* SrAuO2 [#123]: r²SCAN density ρ 8.663 g/cm^3, average nearest-neighbor distance ⟨dNN⟩ 2.265 Å, lattice constant a 4.232 Å, lattice parameter c 3.388 Å, average distance from the Au site to its 4 nearest neighbors 2.116 Å
* MnCrB2 [Amm2]: r²SCAN density ρ 6.339 g/cm^3, average nearest-neighbor distance ⟨dNN⟩ 1.982 Å, lattice constant a 2.931 Å, b lattice parameter 2.966 Å, lattice parameter c 7.747 Å, average distance from the Mn site to its 7 nearest neighbors 2.192 Å
* Rb3LaF6 [#12]: r²SCAN density ρ 3.724 g/cm^3, average nearest-neighbor distance ⟨dNN⟩ 2.457 Å, lattice constant a 11.75 Å, b lattice parameter 6.830 Å, lattice parameter c 6.875 Å, conventional-cell β 124.6 deg
* Ra4Sr2Se3S3 [C2]: GGA-PBEsol density ρ 5.790 g/cm^3, average nearest-neighbor distance ⟨dNN⟩ 3.150 Å, lattice constant a 7.923 Å, b lattice parameter 13.74 Å, lattice parameter c 7.917 Å, conventional-cell β 110.0 deg
* Ag2CoAl3 [#123]: r²SCAN density ρ 6.767 g/cm^3, average nearest-neighbor distance ⟨dNN⟩ 2.626 Å, lattice constant a 2.937 Å, lattice parameter c 10.12 Å, average distance from the Ag site to its 14 nearest neighbors 2.926 Å
* Ga3B2P5 [#44]: HSE density ρ 3.891 g/cm^3, average nearest-neighbor distance ⟨dNN⟩ 2.112 Å, lattice constant a 3.567 Å, b lattice parameter 18.23 Å, lattice parameter c 5.062 Å, average distance between Ga and its 4 nearest neighbours 2.320 Å
* Cu3AgIn2 [#1]: r²SCAN density ρ 9.112 g/cm^3, average nearest-neighbor distance ⟨dNN⟩ 2.665 Å, lattice constant a 5.049 Å, b lattice parameter 5.105 Å, lattice parameter c 5.182 Å, average distance between Ag and its 12 nearest neighbours 3.007 Å
* SrPb4Se2S3 [#71]: r²SCAN density ρ 6.926 g/cm^3, average nearest-neighbor distance ⟨dNN⟩ 3.012 Å, lattice constant a 4.301 Å, b lattice parameter 6.070 Å, lattice parameter c 21.50 Å, average distance between Se and its 6 nearest neighbours 3.067 Å
* Nb4AlSiC2 [#187]: r²SCAN density ρ 6.569 g/cm^3, average nearest-neighbor distance ⟨dNN⟩ 2.335 Å, lattice constant a 3.164 Å, lattice parameter c 13.14 Å, average distance from the Nb site to its 3 nearest neighbors 2.197 Å
* V2GaC [#194]: r²SCAN density ρ 6.471 g/cm^3, average nearest-neighbor distance ⟨dNN⟩ 2.180 Å, lattice constant a 2.917 Å, lattice parameter c 12.79 Å, shortest Ga nearest-neighbor distance 2.692 Å; vs measured: density = 6.39 g/cm³ (theoretical density from lattice parameters), a = 2.93, c = 12.84 Å (MAX phase)
* CdAl4O7 [C2/c]: r²SCAN density ρ 3.780 g/cm^3, average nearest-neighbor distance ⟨dNN⟩ 1.791 Å, lattice constant a 12.63 Å, b lattice parameter 8.854 Å, lattice parameter c 5.416 Å, conventional-cell β 105.4 deg
* Hf3C2 [R3m]: GGA-PBEsol density ρ 12.70 g/cm^3, average nearest-neighbor distance ⟨dNN⟩ 2.233 Å, lattice constant a 3.273 Å, lattice parameter c 23.66 Å, mean distance between the Hf site and its first-shell neighbors 2.276 Å
* Ta3Mo3Sb2 [#155]: r²SCAN density ρ 12.90 g/cm^3, average nearest-neighbor distance ⟨dNN⟩ 2.657 Å, lattice constant a 7.304 Å, lattice parameter c 8.979 Å, average distance from the Ta site to its 14 nearest neighbors 3.005 Å
* Sr2MgS3 [#164]: r²SCAN density ρ 3.407 g/cm^3, average nearest-neighbor distance ⟨dNN⟩ 2.849 Å, lattice constant a 4.077 Å, lattice parameter c 10.01 Å, average distance from the Sr site to its 6 nearest neighbors 2.970 Å
* LiK2AlCl6 [#225]: HSE density ρ 2.292 g/cm^3, average nearest-neighbor distance ⟨dNN⟩ 2.579 Å, lattice constant a 9.800 Å, average distance from the K site to its 12 nearest neighbors 3.467 Å
* 2H-CuGaO2 [P63/mmc]: r²SCAN density ρ 6.254 g/cm^3, average nearest-neighbor distance ⟨dNN⟩ 1.890 Å, lattice constant a 2.973 Å, lattice parameter c 11.46 Å, average distance between Ga and its 6 nearest neighbours 1.992 Å; vs measured: CuGaO2 (R-3m): density = 6.034 g/cm³ (X-ray)
* YInCO [#186]: r²SCAN density ρ 6.136 g/cm^3, average nearest-neighbor distance ⟨dNN⟩ 2.224 Å, lattice constant a 3.603 Å, lattice parameter c 11.15 Å, mean distance between the In site and its first-shell neighbors 2.159 Å
* In3AlN3Sb [#156]: r²SCAN density ρ 6.082 g/cm^3, average nearest-neighbor distance ⟨dNN⟩ 2.147 Å, lattice constant a 3.686 Å, lattice parameter c 12.42 Å, average distance from the Sb site to its 4 nearest neighbors 2.653 Å
* SrGeBr6 [#225]: r²SCAN density ρ 3.175 g/cm^3, average nearest-neighbor distance ⟨dNN⟩ 2.552 Å, lattice constant a 11.02 Å, mean distance between the Br site and its first-shell neighbors 2.484 Å
* YNbO4 [#13]: r²SCAN density ρ 5.568 g/cm^3, average nearest-neighbor distance ⟨dNN⟩ 1.968 Å, lattice constant a 5.106 Å, b lattice parameter 5.430 Å, lattice parameter c 5.313 Å, conventional-cell β 95.66 deg; vs measured: YNbO4 (β-fergusonite, C2/c): density = 5.57 g/cm³ (calculated from cell)
* CuInNO [#26]: r²SCAN density ρ 6.428 g/cm^3, average nearest-neighbor distance ⟨dNN⟩ 1.999 Å, lattice constant a 3.269 Å, b lattice parameter 5.891 Å, lattice parameter c 5.590 Å, average distance from the Cu site to its 4 nearest neighbors 2.009 Å
* SnPb3SSe2Te [#25]: r²SCAN density ρ 7.344 g/cm^3, average nearest-neighbor distance ⟨dNN⟩ 2.970 Å, lattice constant a 4.355 Å, b lattice parameter 6.210 Å, lattice parameter c 8.845 Å, average distance between Pb and its 6 nearest neighbours 3.120 Å
* antiperovskite Ca3SnO [Pm-3m], +0.75% biaxial strain in the (110) plane: HSE density ρ 3.717 g/cm^3, average nearest-neighbor distance ⟨dNN⟩ 2.619 Å, distance from tin to the closest atom in its first coordination shell 3.405 Å, d_max from Sn to its first coordination shell 3.439 Å, strain perpendicular to the (110) plane -0.264 %
* Ta2Zr2GeSi [#99]: r²SCAN density ρ 9.985 g/cm^3, average nearest-neighbor distance ⟨dNN⟩ 2.631 Å, lattice constant a 3.787 Å, lattice parameter c 7.480 Å, average distance from the Zr site to its 8 nearest neighbors 2.754 Å
* A15 V3Au [Pm-3n], -2.4% biaxial strain in the (001) plane: r²SCAN density ρ 10.59 g/cm^3, average nearest-neighbor distance ⟨dNN⟩ 2.431 Å, distance from vanadium to the closest atom in its first coordination shell 2.307 Å, d_max from V to its first coordination shell 2.994 Å, strain perpendicular to the (001) plane 1.575 %
* In4Al2As3Sb3 [#156]: r²SCAN density ρ 5.124 g/cm^3, average nearest-neighbor distance ⟨dNN⟩ 2.641 Å, lattice constant a 4.374 Å, lattice parameter c 21.58 Å, average distance from the Al site to its 4 nearest neighbors 2.602 Å
* Ti4WPd3 [#123]: r²SCAN density ρ 9.196 g/cm^3, average nearest-neighbor distance ⟨dNN⟩ 2.709 Å, lattice constant a 3.241 Å, lattice parameter c 11.94 Å, average distance from the W site to its 12 nearest neighbors 2.867 Å
* SbInS3 [R3c]: GGA-PBEsol density ρ 4.577 g/cm^3, average nearest-neighbor distance ⟨dNN⟩ 2.563 Å, lattice constant a 6.835 Å, lattice parameter c 17.90 Å, average distance from the S site to its 3 nearest neighbors 2.627 Å
* Cu2CdGeS2Te2 [#42]: r²SCAN density ρ 5.470 g/cm^3, average nearest-neighbor distance ⟨dNN⟩ 2.416 Å, lattice constant a 8.240 Å, b lattice parameter 8.285 Å, lattice parameter c 11.23 Å, average distance between S and its 4 nearest neighbours 2.393 Å
* Sr3As2 [#164]: GGA-PBEsol density ρ 4.322 g/cm^3, average nearest-neighbor distance ⟨dNN⟩ 3.135 Å, lattice constant a 5.212 Å, lattice parameter c 6.741 Å, mean distance between the Sr site and its first-shell neighbors 3.348 Å
* In5GaP6 [#156]: r²SCAN density ρ 4.621 g/cm^3, average nearest-neighbor distance ⟨dNN⟩ 2.505 Å, lattice constant a 4.114 Å, lattice parameter c 20.34 Å, average distance from the P site to its 4 nearest neighbors 2.528 Å
* BaSc2O2 [#139]: r²SCAN density ρ 3.506 g/cm^3, average nearest-neighbor distance ⟨dNN⟩ 2.433 Å, lattice constant a 3.826 Å, lattice parameter c 16.78 Å, average distance from the Sc site to its 4 nearest neighbors 2.085 Å